Cd3SiO5 [P4/nmm, No. 129]; hybrid DFT (HSE06); calculated E_g 2.52 eV
Ga15RuSi16O48 [Cm]; hybrid DFT (HSE06); calculated E_g 2.59 eV